Within PBEsol, the orthorhombic Ta4TiC5(0 1 0) surface (Immm, no. 71) (8.8 Å slab) is found to have a work function of 3.63 eV.

Within TM, the tetragonal SrCa2Pd2(1 0 0) surface (P4/mbm, no. 127) (3.9 Å slab) (remark: doubtful) is found to have a work function of 2.49 eV.

Within r2SCAN, the tetragonal Pd3AuZn4(1 1 0) surface (P4/mmm, no. 123) (8.2 Å slab) is found to have a work function of 4.64 eV.

Within HISS, the monoclinic Ta4CN(0 1 0) surface (C2/m, no. 12) (7.7 Å slab) is found to have a work function of 3.50 eV.

Within N12, the tetragonal WMo2Co2(1 1 0) surface (I4mm, no. 107) (10.9 Å slab) (remark: doubtful) is found to have a work function of 4.54 eV.

Within r2SCAN, the monoclinic Cu2InSeS2(0 1 0) surface (Cc, no. 9) (17.4 Å slab) is found to have a work function of 5.62 eV.

Within optB88-vdW, the hexagonal Hf3AuCu2Zn3(10-10) surface (P-62m, no. 189) (12.0 Å slab) is found to have a work function of 3.64 eV.

A (100)-oriented film of HfZrMo (thickness: approx. 8 Å) was studied in vdW-DF3-opt2, where its work function equals 3.68 eV.

Within r2SCAN, the rhombohedral Au2SnSb(11-20) surface (R-3m, no. 166) (6.1 Å slab) is found to have a work function of 4.70 eV.

Within HSE06, the rhombohedral BaTiH4(11-20) surface (R-3m, no. 166) (6.9 Å slab) is found to have a work function of 1.40 eV.

the orthorhombic Pd3Ag4(1 0 0) surface (Immm, no. 71) (7.0 Å slab) was studied in HSEsol, where its work function equals 4.53 eV.

the rhombohedral Sr2RhZn(11-20) surface (R3m, no. 160) (6.5 Å slab) was studied in HSE06, where its work function equals 2.99 eV.

Within HSE06, the (010) surface of Sc2Pt4AlGe (Amm2) (3.5 Å film) is found to have a work function of 3.16 eV.

Within PBEsol, the (101) surface of WNi4 (I4/m) (11.9 Å film) is found to have a work function of 4.86 eV.

Within HSE03, the tetragonal InBi3Te4(1 0 0) surface (I4/mmm, no. 139) (9.6 Å slab) is found to have a work function of 4.23 eV.

Within TM, the orthorhombic NiSn2(0 1 0) surface (Pnma, no. 62) (4.0 Å slab) is found to have a work function of 4.49 eV.

Within PBEsol, a (100)-oriented film of PdNi4 (t_film ≈ 7 Å, surface ∥ parent {211}_cubic) is found to have a work function of 4.94 eV.

Within r2SCAN, the tetragonal Ca4YSe5(1 0 0) surface (I4/m, no. 87) (9.2 Å slab) is found to have a work function of 2.22 eV.

Within LDA, a (0 0 1) slab of orthorhombic Ti3Al (trititanium aluminide) (Pmmn, no. 59) (10.1 Å slab) is found to have a work function of 3.72 eV.

the tetragonal V4Rh4Co(0 0 1) surface (I4/mmm, no. 139) (5.5 Å slab) was studied in PBEsol, where its work function equals 4.50 eV.

the orthorhombic MoInO4(0 1 0) surface (Cmmm, no. 65) (10.2 Å slab) was studied in HSE06 (remark: doubtful: the run may have ended in a false, metastable or unconverged electronic or spin state), where its work function equals 4.97 eV.

The (10-10) surface of Y3PtZn3Si2 (P-62m) (5.9 Å film) was studied in r2SCAN, where its work function equals 3.11 eV.

A (0001)-oriented film of CrAl3 (about 9 Å thick, with zinc in place of the outermost aluminum) was studied in MS0, where its work function equals 4.37 eV.

Within HSE06, the tetragonal TiSiC2(1 0 0) surface (P-4m2, no. 115) (4.8 Å slab) (remark: doubtful) is found to have a work function of 4.63 eV.

the hexagonal ZrCuAl(10-10) surface (P-62m, no. 189) (17.0 Å slab) was studied in r2SCAN, where its work function equals 3.56 eV.

Within r2SCAN, the orthorhombic NbW3Mo(0 1 0) surface (Fmm2, no. 42) (4.5 Å slab) is found to have a work function of 4.62 eV.

the monoclinic Sn5Se5S(1 0 0) surface (C2/m, no. 12) (18.3 Å slab) was studied in HSE12s, where its work function equals 5.28 eV.

Within AM05, the (100) surface of NbSn2 (I4/mmm) (5.4 Å film) is found to have a work function of 4.15 eV.

the cubic Y6Al2C(1 1 1) surface (Fm-3m, no. 225) (22.1 Å slab) was studied in HISS, where its work function equals 3.70 eV.

The (100) surface of TbAu2Si2 (I4/mmm) (6.4 Å film) was studied in HSE06, where its work function equals 4.44 eV.

The (010) surface of CuGe2P3 (Cc) (5.7 Å film) was studied in HSE06 (remark: doubtful), where its work function equals 5.26 eV.

the orthorhombic Ni2InTe(0 1 0) surface (Pbcm, no. 57) (10.2 Å slab) was studied in HSE06, where its work function equals 4.39 eV.